Calculated properties

With PBEsol ΔSCF on r2SCAN+rVV10 geometries, we obtain for a C atom (in a molecule with no bond to the surface; bonded to 3 C) of intact adsorbed benzaldehyde on α-cristobalite SiO<sub>2</sub>(101) with OSiMe3 and OH coverages of 2.4 and 2.4 nm⁻² (coverage 0.61 per nm²) (remark: not checked against measurements; one of several forms of this termination; at best metastable, as a reacted form is lower) a core-level C 1s binding-energy shift (relative to C bonded to 3 C in gaseous benzaldehyde) of -0.60 eV.
With PBEsol + non-self-consistent spin-orbit coupling on rescaled r2SCAN geometries, we obtain for a self-supporting film (orientation (100), thickness 2.9 nm) of cubic TaC (space group Fm-3m, No. 225) (13 atomic layers) a density of states at the Fermi level of 0.306 states/(eV atom).
Calculations on the complex formed by a Ge atom occupying a Ga lattice site and a F atom occupying a N lattice site in wurtzite GaN (net spin 0 μB at charge +3 and 1 μB at charge +2) with DFT (r2SCAN) (remark: one charge is never the lowest (negative U); the pair isn't bound at some charges; one vibration describes it poorly; such barriers missed their lab check, and real ones can be far lower) yield a classical capture barrier from the configuration-coordinate curves (hole capture at charge +2) of 0.05 eV.
Calculations on the complex formed by a Si vacancy defect and a vanadium atom occupying a Si lattice site in 4H-SiC (space group P6<sub>3</sub>mc, No. 186) (4H polytype, charge -1, spin 1, on the hexagonal site of Si and the quasi-cubic site of Si, about Cs symmetry, nucleus: C with 3 Si at 1.83 Å, 3.33 Å from the atom with the most spin, mean of 2 alike) with DD-PBE0 on HSE06 geometries yield an isotropic ¹³C hyperfine coupling a of 57.7 MHz, an axial ¹³C hyperfine coupling b (A∥ = a + 2b) of 21.4 MHz and a net spin on the atom (in its Voronoi cell) of 0.490 electrons.
Calculations on an Au interstitial in orthorhombic TiSi<sub>2</sub> (space group Cmcm, No. 63) with optB86b-vdW on r2SCAN geometries (remark: not checked against measurements) yield a solution energy (against bulk Au) of 3.90 eV.
With hybrid DFT (HSE06), we obtain for Mg on C's site next to N on C's site in C (space group Fd-3m) (charge 0, spin 1/2, about Cs symmetry, nucleus: C with 4 C at 1.52 to 1.55 Å, 2.29 Å from the atom with the most spin) an isotropic ¹³C hyperfine coupling a of 31.3 MHz, an axial ¹³C hyperfine coupling b (A∥ = a + 2b) of 5.40 MHz, a net spin on the atom (in its Voronoi cell) of 0.040 electrons, a net s spin on the atom (in its PAW sphere) of 0.005 electrons and a net p spin on the atom (in its PAW sphere) of 0.026 electrons.
With DD-RSH-CAM, we obtain for a Li interstitial in cubic AlGa<sub>7</sub>As<sub>8</sub> (space group F-43m, No. 216) (an ordered alloy) (remark: a lower state may be missing; this method missed its lab check) a highest stable charge of 1 e and a lowest stable charge of 0.00 e.
With r2SCAN+rVV10//rev-vdW-DF2, we obtain for ring fragment cyclo[CH<sub>2</sub>CH<sub>2</sub>CH<sub>2</sub>CH<sub>2</sub>CH<sub>2</sub>] on Al-terminated D0_23-ZrAl<sub>3</sub>(110) (remark: the same calculation in rev-vdW-DF2 missed its lab check on binding energies) a harmonic free energy of adsorption at 10 Pa (200 °C) of 0.75 eV, a harmonic free energy of adsorption at 10 Pa (300 °C) of 0.97 eV and a harmonic free energy of adsorption at 10 Pa (400 °C) of 1.20 eV.
Calculations on Ni/Ir(111) (single adatom, 3% biaxial tensile strain) with r2SCAN+rVV10 (remark: not checked against measurements) yield a hopping diffusion barrier in the easiest direction of 0.362 eV.
Calculations on SiHCl3 adsorbed on bare AlN(10-10) (coverage 1.08 per nm², intact) with RPBE-D3//r2SCAN+rVV10 (remark: not checked against measurements; partly dissociated, with a bond stretched by over 18%; at best metastable, as a reacted form is lower in r2SCAN+rVV10) yield an adsorption energy (negative if bound) of -2.76 eV.
With r2SCAN on r2SCAN+rVV10 geometries, we obtain for intact adsorbed SiH2Cl2 on OH-terminated anatase TiO<sub>2</sub>(001) (4.7 terminal OH nm⁻²) (coverage 0.78 per nm²) (remark: the real surface's full reconstruction is left out; partly dissociated, with a bond stretched by over 18%) a shift of the vacuum level by the adsorbate (relative to the adsorbate-free surface) of -0.03 eV.
With r2SCAN on HSE06 geometries, we obtain for the complex formed by a Cu interstitial and an Y atom occupying a Hf lattice site in monoclinic HfO<sub>2</sub> (charge -1, spin 1/2, about C1 symmetry, nucleus: Y with 7 O at 2.17 to 2.33 Å, part of the defect, 3.39 Å from the atom with the most spin) (remark: this charge is never the stable one) a net spin on the atom (in its Voronoi cell) of 0.000 electrons.
With hybrid DFT (HSE06), we obtain for an Os atom occupying an In lattice site in cubic In<sub>2</sub>O<sub>3</sub> (charge +3, spin 1, on the In site with 6 O at a mean 2.19 Å, about C2 symmetry, nucleus: O with 1 Os at 2.08 Å and 3 In at 2.16 to 2.30 Å, 2.08 Å from the atom with the most spin, mean of 2 alike) a net p spin on the atom (in its PAW sphere) of 0.002 electrons.
Calculations on a C atom (bonded to O and Mo, and to Cu of the surface) of intact adsorbed Mo(CO)6 on pristine Cu<sub>2</sub>O(111) (coverage 0.81 per nm²) with r2SCAN on r2SCAN+rVV10 geometries (remark: another termination may be more stable; the surface is metastable, as it has a lower form; partly dissociated, with a bond stretched by over 18%; includes a rearrangement of the slab; a bond of the surface opens; less sure, as electrons probably drifted into a level that the hole pulls down) yield a Bader charge of C (with the core hole, counting its charge) of 0.13 e and an adsorbate's gain of Bader electrons with the core hole (which overstates the charge transfer) of 0.58.
With hybrid DFT (HSE06), we obtain for complex of one oxygen vacancy and 2 hydrogen atoms near the a-HfO<sub>2</sub>/a-SiO<sub>2</sub> interface (2.0 Å into the amorphous HfO2 from interface 1) (remark: one site in one model; the defect moves or rebonds away from this site; a lower structure may be missing; not checked against measurements) a passivation reaction energy (negative if exothermic) exchanging atoms with H2 molecules (Fermi level at mid-gap of amorphous HfO2) of -0.09 eV.
With CCSD(T)//ωB97X-D3(BJ), we obtain for the bimolecular oxidative-addition reaction between Co(CO)<sub>3</sub>(g) and Cl<sub>2</sub>(g) producing CoCl<sub>2</sub>(CO)<sub>3</sub>(g) (remark: the same calculation in ωB97M-V missed its lab check on transition metals' reaction enthalpies; the path may end in a higher isomer of the product) a reaction enthalpy at 298 K of -285.3 kJ/mol.
Calculations on Hf<sub>0.5</sub>Zr<sub>0.5</sub>O<sub>2</sub> in the polar orthorhombic Pca2_1 structure with Al replacing 6.25% and Ti replacing 3.12% of the cations, charge-balanced by vacancies on 1.56% of the O sites (stress-free, one quasi-random Zr15Hf14Al2TiO63 cell) with DFT (r2SCAN) yield a mean static permittivity (at fixed strain) of 27.1, a static permittivity along the long axis a (at fixed strain) of 20.5, a static permittivity along b (at fixed strain) of 28.4 and a static permittivity along the polar axis c (at fixed strain) of 32.5.
With r2SCAN+rVV10, we obtain for wurtzite AlN with Zn on 16.7% of the cation sites and Zr on 16.7% of the cation sites ((0001) film at +2% biaxial strain, one quasi-random Al32Zn8Zr8N48 cell, uniform polarization reversal through the layered hexagonal structure) (remark: this method missed its lab check; real films switch at far lower fields) an intrinsic coercive field from the path's steepest slope (forward) of 19.9 MV/cm and an intrinsic coercive field from the path's steepest slope (backward) of 19.4 MV/cm.
Calculations on the Ti_Nb-O_i pair in cubic Nb (space group Im-3m, No. 229) (108-site supercell, 2.15 Å apart, sharing 4 host neighbours, O beside 5 Nb) with DFT (r2SCAN) yield a change in the relaxation volume on pairing of -0.2 Å³, a largest displacement of a host atom of 0.41 Å, a Bader charge of Ti of 1.02 e, a shortest Ti-Nb distance of 2.89 Å, a displacement of Ti off the lattice site of 0.16 Å and a Bader charge of O of -1.39 e.
Calculations on an F atom (bonded to W; one of 6 alike) of intact adsorbed WF6 on β-Si3N4(10-10) with 4.5 NH2 and 4.5 NH per nm² (coverage 0.76 per nm²) with r2SCAN ΔSCF on r2SCAN+rVV10 geometries (remark: its lab check passed, but had no case like this; a bond of the surface opens; less sure, as electrons probably drifted into a level that the hole pulls down) yield a core-level F 1s binding energy (from the vacuum level of the adsorbate-free surface, calibrated to one measured line) of 688.87 eV.
With LAK on r2SCAN geometries, we obtain for an O atom (bonded to 1 In and 3 Zn; 2.58 Å from the defect) at an O vacancy (charge +2; the missing O was bonded to 2 In and 2 Zn; nearest metals In at 2.4 Å, In at 2.7 Å, Zn at 2.7 Å, Zn at 2.7 Å and Zn at 2.7 Å) in amorphous In-Zn oxide (In:Zn = 1:1) (remark: such values missed their lab check; a learned potential made the glass) a quadrupole coupling C_Q of ¹⁷O of 1.55 MHz.
Calculations on a vacuum-separated ZrO<sub>2</sub> (001) slab containing 6 cation layers and constructed from the monoclinic structure (space group P21/c) (2×1 cell, bare, doped with 2 Y for Zr and 1 O vacancy per 54 Å² cell, dopants in the outermost cation layer) with r2SCAN+rVV10 (remark: not checked against measurements) yield a mean change on doping in the bond vectors of cation layer 1 (counted from the face near the dopants) of 0.66 Å, a mean change on doping in the bond vectors of cation layer 2 (counted from the face near the dopants) of 0.29 Å, a mean change on doping in the bond vectors of cation layer 3 (counted from the face near the dopants) of 0.14 Å, a mean change on doping in the bond vectors of cation layer 4 (counted from the face near the dopants) of 0.07 Å, a mean change on doping in the bond vectors of cation layer 5 (counted from the face near the dopants) of 0.05 Å and a mean change on doping in the bond vectors of cation layer 6 (counted from the face near the dopants) of 0.04 Å.
With harmonic transition-state theory on RPBE//rev-vdW-DF2, we obtain for Mo((CH<sub>3</sub>)<sub>3</sub>CN)2(N(CH<sub>3</sub>)<sub>2</sub>)2* → Mo((CH<sub>3</sub>)<sub>3</sub>CN)2(CH<sub>3</sub>NCH<sub>2</sub>)(N(CH<sub>3</sub>)<sub>2</sub>)* + H* on Mo(110) with 4.6 CN/nm² preadsorbed (1.75 nm² cell) (remark: the layer rearranges into a higher form than its reference, and a lower one may exist; the surface itself rearranges) a log10 of the backward rate constant in s⁻¹ (300 °C, per site at unit coverages) of -0.3.
Calculations on (Ca, Si) co-doped layered hexagonal Al<sub>0.75</sub>Sc<sub>0.25</sub>N with 4.17% Ca and 4.17% Si on the cation sites, layers held flat (stress-free, one quasi-random Al32Sc12Si2Ca2N48 cell) with DFT-PBEsol (remark: not checked against measurements) yield a lattice constant a of 3.426 Å and a lattice constant c of 4.256 Å.